DFT results

According to r2SCAN+rVV10, a 5-layer stack of BN in Ab Ba Ac Cb Bc stacking (site order: bottom to top, uppercase = anion) (remark: not checked against measurements) has a conduction band minimum relative to the vacuum above (at M) of -1.190 eV, a share of the conduction band minimum on layer 1 from the bottom of 1 %, a share of the conduction band minimum on layer 2 from the bottom of 8 %, a share of the conduction band minimum on layer 3 from the bottom of 23 %, a share of the conduction band minimum on layer 4 from the bottom of 45 % and a share of the conduction band minimum on layer 5 from the bottom of 23 %.
According to TASK, TaPd2 (space group Immm) (remark: not checked against measurements) has a product ρλ of resistivity and mean free path (constant mean free path, along a) of 7.46 ×10⁻¹⁶ Ω m², a product ρλ of resistivity and mean free path (constant mean free path, along b) of 8.18 ×10⁻¹⁶ Ω m², a product ρλ of resistivity and mean free path (constant mean free path, along c) of 18.5 ×10⁻¹⁶ Ω m² and a product ρλ of resistivity and mean free path (constant mean free path, averaged over directions) of 9.67 ×10⁻¹⁶ Ω m².
At the RPBE ΔSCF on r2SCAN+rVV10 geometries level, a C atom (bonded to O and Ru, and to 2 Ru and Al of the surface; one of 3 alike) of intact adsorbed tricarbonyl(1,3-cyclohexadiene)ruthenium on bare RuAl(110) (coverage 1.00 per nm²) (remark: its lab check passed, but had no case like this) shows a core-level C 1s binding energy (from the Fermi level, calibrated to one measured line) of 285.42 eV.
According to ωB97M-V//ωB97X-D3(BJ), the gas-phase dissociative electron attachment e⁻ + Te(SiH3)Cl → Te(SiH3) + Cl⁻ (remark: not checked against measurements) has a thermochemical threshold energy at 0 K of -1.10 eV.
At the ωB97M-V//PBE0-D3(BJ) level, the gas-phase reaction Zr(NMe2)3(NEt2) → ZrH(NMe2)3 + EtN=CHMe (remark: not checked against measurements; the saddle lies below the separated products) shows an activation enthalpy at 298 K (one step) of 147.8 kJ/mol, a Gibbs energy of activation at 298 K and 1 bar (one step) of 152 kJ/mol, a Gibbs energy of activation at 500 K and 1 bar (one step) of 154 kJ/mol and a Gibbs energy of activation at 700 K and 1 bar (one step) of 156 kJ/mol.
At the r2SCAN ΔSCF level, an In atom (neighbours O at 2.12, 2.15, 2.17, 2.17, 2.32 and 2.32 Å; nearest metal In at 2.95 Å) in amorphous In-Ga-Zn oxide (In:Ga:Zn = 5:1:6) (defect-free, quenched sample 3) (remark: not checked against measurements; a learned potential made the glass) shows a core-level In 3d binding-energy shift (relative to its element's mean in the defect-free film) of 0.03 eV.
According to r2SCAN on r2SCAN+rVV10 geometries, a C atom (bonded to 2 H, C and S) of intact adsorbed EtSH on bare Si(100) slab with p(2×2) dimer buckling (0.85 nm⁻² coverage) (remark: at best metastable, as a reacted form is lower; less sure, as electrons probably drifted into a level that the hole pulls down) has a Bader charge of C (with the core hole, counting its charge) of -1.10 e and an adsorbate's gain of Bader electrons with the core hole (which overstates the charge transfer) of 0.34.
At the B3LYP-D4/C-PCM with no outer waters level, aqueous [InF3(OH)(H2O)2]⁻ (octahedral, singlet) shows a highest harmonic wavenumber of 3822 cm-1.